First-principles data

C49 titanium disilicide(110), 10.2-Å-thick slab | HSE12s (remark: doubtful: it includes the strain energy of another functional's geometry) | specific surface energy: 2.08 J/m2
Mg2AuAg(110) (Fm-3m, no. 225), 18.5-Å-thick slab | MS-PBEl (remark: doubtful: it includes the strain energy of another functional's geometry) | specific surface energy: 0.92 J/m2
LaMnSiN (P4/nmm, no. 129), neutral Si monovacancy (VSi), 32 atoms/cell | r2SCAN | mean radial displacement of the defect's first coordination shell (positive outward): 0.079 Å | displacement d_max of the most displaced host atom: 0.079 Å
Sn5Ge2Si5 (Pm, no. 6), substitutional Ga on the Sn site (GaSn) (next to 1 Ge and 3 Sn), on 1 of 10 sublattice sites | HSE06 | electronic density of states near the Fermi level (within about 0.4 eV): 0.091 states/eV per atom